{"formula": "monoclinic gallium(III) oxide", "case": "lithium-beryllium pair (Li_Ga–Be_Ga), charge 0, spin 1/2, on the Ga site with 4 O at a mean 1.84 Å and the Ga site with 4 O at a mean 1.84 Å, about C1 symmetry, nucleus: Be with 3 O at 1.61 to 1.65 Å, part of the defect, 3.09 Å from the atom with the most spin", "xc": "DD-PBE0 on HSE06 geometries", "isotropic hyperfine coupling constant for ⁹Be [MHz]": 1.88, "⁹Be anisotropic hyperfine parameter b (A∥ = a + 2b) [MHz]": -0.70, "beryllium-9 nuclear quadrupole coupling constant (NQCC) [MHz]": 1.70, "Voronoi atomic spin population ρ [electrons]": -0.003}
{"formula": "4H-SiC", "sg": "P63mc", "case": "Be on Si's site next to Ti on Si's site, 4H polytype, charge 0, spin 1, on the hexagonal site of Si and the quasi-cubic site of Si, about Cs symmetry, nucleus: Be with 4 C at 1.79 to 2.05 Å, part of the defect, 2.04 Å from the atom with the most spin", "xc": "HSE06", "isotropic hyperfine coupling constant for ⁹Be [MHz]": 5.24, "⁹Be anisotropic hyperfine parameter b (A∥ = a + 2b) [MHz]": 0.75, "beryllium-9 nuclear quadrupole coupling constant (NQCC) [MHz]": -1.31, "asymmetry of the EFG tensor": 0.48, "Voronoi atomic spin population ρ [electrons]": 0.115, "local s-channel spin population (PAW-sphere projection) [electrons]": -0.006}
{"formula": "carbon (C)", "sg": "Fd-3m", "case": "tin-beryllium pair (Sn_C–Be_C), charge +1, spin 1/2, about Cs symmetry, nucleus: Be with 6 C at 1.67 to 1.85 Å and 1 Sn at 2.08 Å, part of the defect, 3.55 Å from the atom with the most spin", "xc": "r2SCAN on HSE06 geometries", "isotropic hyperfine coupling constant for ⁹Be [MHz]": 1.20, "⁹Be anisotropic hyperfine parameter b (A∥ = a + 2b) [MHz]": -0.82, "beryllium-9 nuclear quadrupole coupling constant (NQCC) [MHz]": 1.19, "Voronoi atomic spin population ρ [electrons]": 0.019}